DFT results

crystal & space group & system & method & remark & result \\
\hline
Mg3Cd3SeSTe4 & Cm & - & r²SCAN & - & ΔE$_f$ -0.9 eV atom⁻¹ \\
AgAl & P4/mmm & (100) surface, 12.8 Å film & r2SCAN+SOC & - & WF 4.1 eV \\
AuPd$_8$Sn$_6$ & No. 148 & neutral vacancy on the palladium sublattice ($\mathrm{V_{Pd}}$) (8-fold site), 30-atom simulation cell & HSE06 & - & electronic DOS in a window of about ±0.4 eV centered on the Fermi energy 0.335 states/eV per atom \\
F$_6$GaNiTl & No. 149 & - & r2SCAN+rVV10 & - & average electron effective mass 3.91 m_e \\
Cs$_3$K$_2$RbS$_6$ & No. 44 & - & optB88-vdW & doubtful: it includes the strain energy of another functional's geometry & ΔE$_f$ -1.1 eV atom⁻¹ \\
MgCuP & F-43m & - & LDA & - & average electron effective mass 0.08 m_e \\
Cd$_3$S$_2$Se$_4$Zn$_3$ & No. 6 & neutral hydrogen at an interstitial site ($\mathrm{H_{i}}$), relative to the pure elements, supercell of 24 atoms & PBEsol+D3(BJ) & doubtful: it includes the strain energy of another functional's geometry & defect formation enthalpy ΔH$_f$ 1.8 eV \\
Pt6AuSn & P4/mmm & Cu substituting for Au, 1 in 4 & r2SCAN+SOC & - & electronic DOS in a window of about ±0.4 eV centered on the Fermi energy 0.819 states/eV per atom \\
Sc3SnO & P4/mbm & (100) surface, 12.3 Å film & HSE06 & - & WF 2.7 eV \\
Sn5Ge2Si9 & P1 & neutral Si vacancy (site 6 of 9), 32-atom cell, from the pure elements & SG4 & doubtful: it includes the strain energy of another functional's geometry & defect formation enthalpy ΔH$_f$ 1.5 eV \\
Fr$_2$Ni$_3$Te$_4$ & No. 69 & - & r²SCAN & - & average electron effective mass 0.74 m_e \\
B$_2$CIr$_2$La (100) & No. 139 & film thickness 9.6 Å & HSE06 & doubtful: it includes the strain energy of another functional's geometry & E$_{surf}$ 2.1 J/m² \\